Calculated properties

O$_2$Sn$_3$Sr$_9$ [P$\bar{3}$m1, trigonal], Sb substituting for Sn ($\mathrm{Sb_{Sn}}$) (site 2 of 2), substitution level 1/6 by DFT-r2SCAN → substitutional energy -0.39 eV
Au$_4$Ca$_3$Sc [P4/mmm, tetragonal], Ag substituting for Au ($\mathrm{Ag_{Au}}$) (14-fold site), substitution level 1/16 by SG4 (remark: doubtful: it includes the strain energy of another functional's geometry) → substitutional energy 0.87 eV